Calculated properties

Compound, Case, Theory, Remark, Result
bare W(110), "reaction MoO2Cl2 → MoOCl2* + O* at a full inhibitor layer of pyridine (bound by pyridine → C5H4N* + ½ H2; 4.7 per nm²), 1.48 nm² cell, gas at 10 Pa", transition-state theory on r²SCAN+rVV10, "not checked against measurements; from a constrained structure, not a true saddle; the inhibitors move aside, over an unknown barrier; the rate leaves out the wait in a deeper state, so may be far too fast; the top may be a constrained point on the way into the layer; with estimated vibrations", "decadic logarithm of the reverse reaction rate constant, k in s⁻¹, at 400 °C 2.3"
clean Mo(110) surface, "reaction Mo(NMe2)4 → C8H23MoN4* + H* (by C-H scission; Mo(NMe2)4 = tetrakis(dimethylamido)molybdenum) at a full inhibitor layer of butanethiol (bound by BuSH → C4H9S* + ½ H2; 5.9 per nm²), less one molecule per cell,, 1.54 nm² periodic slab, gas held at 10 Pa", transition-state theory on optB88-vdW//r²SCAN+rVV10, "not checked against measurements; a higher saddle may lie on the way; a product has no bond to the surface, and might desorb; an unconfirmed saddle; with estimated vibrations", "decadic logarithm of the reverse reaction rate constant, k in s⁻¹, at 250 °C -10.3"